First-principles data

PBEsol gives Cd2STe (Pmc2_1) a lattice constant a of 4.361 Å, a lattice constant b of 7.524 Å, a lattice constant c of 7.120 Å, a density of 5.465 g/cm³ and a mean distance to the nearest neighbour of 2.604 Å.

MS0 predicts that Zr5Ru4Co (P4/mmm) has a calculated band gap of 0.0 eV.

HSE06+D3 gives C13H12N2O2 (P-1) ((001) plane strained biaxially by +1.6%) a mean electron effective mass of 7.81 m_e.

LDA predicts that CAl4F6O (R3m) has a calculated band gap of 2.4 eV.

DD-RSH-CAM predicts that CSe2 (Pa-3) has a calculated band gap of 4.9 eV.

r2SCAN+D3(BJ)-ATM gives C4H4As8 (P2_1/c) (at p = 2 GPa) a calculated band gap of 0.0 eV.

r2SCAN gives HgMg4Se2Te3 (R3m) (+1.6% [11-20] uniaxial strain) a calculated band gap of 1.2 eV.

r2SCAN+SOC gives V2WSi6 (C222) (+1% [001] uniaxial strain) a volume of 13 Å³/atom.